Calculated properties

crystal; space group; system; functional; remark; specific surface energy [J m⁻²]
monoclinic Nb8Ta3; C2/m; (001) facet, 6.2 Å thick film; r2SCAN meta-GGA; -; 2.70
orthorhombic GaCu2Y2; Immm; (100) facet, 6.2 Å thick film; r2SCAN meta-GGA; -; 1.37
Rb2AgPS4; P-1; (001) surface, 10.1 Å film; HSEsol; doubtful: it includes the strain energy of another functional's geometry; 0.16
Ti5NbAl6; Immm; (001) surface, 5.9 Å film; HSE06 hybrid DFT; doubtful: it includes the strain energy of another functional's geometry; 1.89
tetragonal CuHfGe2; P4/nmm; (101) facet, 6.9 Å thick film; r2SCAN meta-GGA; -; 1.70
trigonal PdLiKCl6; P312; (11-20) facet, 6.3 Å thick film; HISS; doubtful: it includes the strain energy of another functional's geometry; 0.14
monoclinic ZnCu2SiSSe3; Cm; (010) facet, 11.5 Å thick film; HSE06 hybrid DFT; -; 0.46
monoclinic Zn2AuPd8; C2/m; (001) facet, 11.8 Å thick film; GGA-PBEsol; -; 1.87